First-principles data

r2SCAN ΔSCF on r2SCAN+rVV10 geometries predicts that a surface Hf atom (bonded to 7 O, and to F of the adsorbate; 3.8 Å below the adsorbate-free surface's top heavy atom) beside intact adsorbed F2 on am-HfO2 with a surface F concentration of 6.7 at./nm² (adsorbed at an areal density of 0.84/nm²) (remark: its lab check passed, but had no case like this; one small patch, and a learned potential made the glass; the surface is metastable, as it has a lower form; partly dissociated, with a bond stretched by over 18%; at best metastable, as a reacted form is lower; less sure for a transition metal in a compound) has an E_B(Hf 4f7/2) − E_B(substrate Hf 4f7/2) of 0.59 eV, an initial-state term of ΔE_B(Hf 4f7/2) relative to the substrate line of 0.58 eV and a Hf 4f7/2 final-state shift vs. the substrate line of 0.01 eV.